Calculated properties

compound, space group, system, functional, remark, result
Hf2N3Na, "P-3m1, trigonal", "O on the N site (O_N) (3-fold site), 8.33% O substitution", r²SCAN, -, lattice constant a 3.230 Å; lattice constant c 8.292 Å; mean distance from the doped site to its 3 nearest neighbours 2.182 Å; change in volume per atom -0.789 %
CuRh2W, -, "slab cut parallel to the (100) plane, ~8 Å thick ({110} of the parent tetragonal lattice), outermost Cu replaced by Ni", r²SCAN, -, density of states within about 0.2 eV of the Fermi level 1.042 states/eV per atom
Al4Ge2RhY, "R-3m, rhombohedral", "Ni on the Rh site (Ni_Rh), 1-in-4 replacement", GGA-PBEsol, doubtful, substitution energy 0.72 eV
AgAl2CuS4, "I-42m, tetragonal", -, HLE16, -, electron effective mass 0.34 m_e
CaS5Sn2, "Pmmn, orthorhombic", "atomically thin sheet, 2 ML", r2SCAN+rVV10, -, electron effective mass 0.30 m_e
CaMgP2Se6, "R3, rhombohedral", "atomically thin sheet, 3 ML", rVV10, -, calculated smallest direct gap 1.938 eV
InTi5, "P-62m, hexagonal", -, r²SCAN, -, lattice constant a 5.099 Å; lattice constant c 4.758 Å
TaNb3As2P2, C2, -, r²SCAN, -, lattice constant a 4.800 Å; lattice constant b 11.61 Å; lattice constant c 4.800 Å
ordered Rb0.5Na0.5MgP, "P4mm, tetragonal", "neutral P monovacancy (V_P) (site 1 of 2), simulation box of 24 atoms", r²SCAN, doubtful, calculated widest gap near the Fermi level 0.499 eV
Ba3LaFe2O9, P-3m1, "neutral Ba vacancy (12-fold site), 30-atom cell", PBEsol+DMFT, -, largest lasting moment of a d shell in the paramagnet 3.024 μB; largest instantaneous moment of a d shell 3.271 μB
Sn2As2STe4, C2/m, -, rev-vdW-DF2, -, lattice constant a 7.243 Å; lattice constant b 4.177 Å; lattice constant c 16.77 Å; density 6.084 g/cm³; mean distance to the nearest neighbour 2.916 Å; mean distance from As to its 6 nearest neighbours 2.948 Å
AuHfNb, "P4/nmm, tetragonal", "neutral Hf-on-Au antisite defect (Hf_Au), 24-atom supercell, elemental reference states", r²SCAN, -, formation energy 2.01 eV